Computed values

| crystal | space group | case | functional | result |
|---|---|---|---|---|
| BiSbOS2 | Ima2 | - | vdW-DF3-opt1 | volume 21.0 Å^3/atom |
| Bi2O2Se | I4/mmm | +2.4% shear, axes [100] and [001] | DFT (r2SCAN) | E_strain 0.332 meV per atom; τ 0.252 GPa |